First-principles data

Task: estimate the r2SCAN molecular dynamics result for the recoil ejection of Hf from the surface of amorphous HfO2 after 2.5 per nm² O-to-2 Br replacements on the bare surface (Hf kicked along the outward surface normal, bonded by 3 Hf-O and 4 Hf-Br bonds, 1.62 Å beneath the topmost atom, 1.19 nm² supercell, T = 0 K) (remark: not checked against measurements; a learned potential made the glass).
Answer: estimated outward translational kinetic energy of emitted HfBr4 far from the surface, given a recoil of 12.94 eV 0.96 eV, estimated outward translational kinetic energy of emitted HfBr4 far from the surface, given a recoil of 21.56 eV 6.44 eV and estimated outward translational kinetic energy of emitted HfBr4 far from the surface, given a recoil of 30.49 eV 9.52 eV